formula & space group & case & theory & remark & result \\
\hline
Pd2Si & P-62m & Au on Si's site, the lowest of the inequivalent sites & RPBE on r2SCAN geometries & not checked against measurements & defect formation energy of dissolved Au, chemical potentials fixed by bulk Au and bulk Si 1.71 eV \\
Mo3 Si1 & Pm$\bar{3}$n & calcium on the silicon site & optB86b-vdW on r2SCAN geometries & not checked against measurements & defect formation energy of dissolved Ca, chemical potentials fixed by bulk Ca and bulk Si 4.79 eV \\